DFT results

We ran DFT (PBEsol) on CaAg2Ga3 (P6/mmm) and found that its atomic volume is 18.8 Å³/atom.

When MgNiZn (Imma) is calculated with DFT (PBEsol), the atomic volume is 14.0 Å³/atom.

We ran r2SCAN meta-GGA on Li₄CdN₂ (R-3m) and found that its calculated energy gap is 0.94 eV.

When Ge₂Pb₅C (Pmm2) is calculated with HSE06 hybrid DFT (remark: doubtful: it relaxed to a cell whose proportions differ from the given one's by over 8%), the Debye temperature ΘD from the average sound velocity is 131.4 K.

We ran HSE06 hybrid DFT on Mg3Cd3S4Te2 (P3m1) and found that its formation energy from the elements is -0.98 eV per atom.

We ran DFT (PBEsol) on KRhTe2 (P-3m1) and found that its B0 is 46 GPa.

We ran r²SCAN+D3(BJ)-ATM on BaSiTeO₆ (P-6c2) and found that its frequency of the lowest Γ-point optical mode (negative values denote imaginary frequencies) is 61.23 1/cm, its mean high-frequency relative permittivity is 3.190, its n_avg (long-wavelength limit, mean over directions) is 1.786 and its ne − no is -0.091.

When Ga₂AlAsSb₂ (P3m1) is calculated with MS-PBEl, the formation energy from the elements is -0.19 eV per atom.